[DFT (PBE)] Sn2CGe (space group P3m1), (11-20) facet, 7.9 Å film: computed bandgap energy = 0.4 eV
[PBE0@PBE] GaAs (space group R-3m): computed bandgap energy = 1.3 eV [experiment: GaAs (phase not stated): band gap 1.43 eV (low-temperature grown)]
[SevenNet-l3i5+D3(BJ) (machine-learned potential)] In4Al4AsP3Sb4 (space group R3m): Voigt–Reuss–Hill shear modulus = 23.43 GPa, aggregate Young's modulus Y (VRH) = 61.65 GPa, single-crystal elastic constant C11 = 87.11 GPa, single-crystal elastic constant C12 = 37.49 GPa, single-crystal elastic constant C13 = 37.18 GPa, single-crystal elastic constant C33 = 105.9 GPa
[DFT (PBE)] AlScYLaO6 (space group R3) (remark: doubtful): direction-averaged hole mass mh (harmonic mean) = 1.064 m_0